Simulation summary

With PET-OMat-S (machine-learned potential), we obtain for the Cr-Ru compound CrRu3 (Imm2) a volume of 13.3 Å³ per atom.